Calculated properties

When the (151) surface of orthorhombic Pd₃CuGa in #63 is calculated with r²SCAN, the surface energy is 1.47 J/m².
When cubic K₃SbS₄ in #217 is calculated with HSE, the calculated band gap is 3.36 eV.
When tetragonal Ra₃Tm₂O₆ in #139 is calculated with r²SCAN, the formation energy is -3.22 eV per atom.
When La2ZnO4 in Pnma is calculated with r²SCAN, the formation energy is -3.06 eV per atom.
When trigonal AgAsTeO₆ in #149 is calculated with HSE, the calculated least direct gap is 2.79 eV.
We ran r²SCAN on rocksalt TaC and found that its magnetic moment is 0.00 μB per atom.
When Chevrel-phase TlMo₆Se₈ is calculated with r²SCAN, the volume is 22.3 Å³ per atom.
When the (100) surface of rocksalt AlN is calculated with G₀W₀@r2SCAN, with the vacuum from r2SCAN, the electron affinity by G0W0 at the most stable face is -0.87 eV and the ionisation energy by G0W0 at the most stable face is 6.02 eV. As measured, AlN (P63mc) has an ionisation energy of 9.5 eV (air-exposed epitaxial film, unchanged after sputter and anneal, synchrotron ARUPS). As measured, AlN (wurtzite, P63mc) has an electron affinity of 1.9 eV (298 K).
When Ag2HgSnSe4 in I-4 is calculated with the study of doping limits (r2SCAN+rVV10, against HSE06's band edges), the p-type doping limit above the valence-band top is 0.26 eV and the n-type doping limit below the conduction-band bottom is -0.15 eV.
We ran r²SCAN on orthorhombic TiCu₄ in #62 and found that its shear modulus is 57 GPa and its Young's modulus is 153 GPa.
We ran r2SCAN+rVV10 on the (0001) surface of alpha-GaGeTe and found that its semilocal electron affinity is 4.04 eV and its semilocal ionisation energy is 4.36 eV.
We ran r²SCAN on LaMgAl3O7 in Cmm2 and found that its magnetic moment is 0.00 μB per atom.
We ran r²SCAN on pyrochlore Er₂Hf₂O₇ and found that its electronic permittivity by r2SCAN is 4.22.
When the (210) surface of antiperovskite Y₃SnC is calculated with r2SCAN+rVV10, the work function is 3.23 eV.
We ran r2SCAN+rVV10 on triclinic Cs₈FeAu₈I₁₆Br₇ in #1 and found that its bulk modulus is 16 GPa.
We ran HSEsol on triclinic NiIr₇N₁₆ in #1 and found that its calculated band gap is 0.36 eV.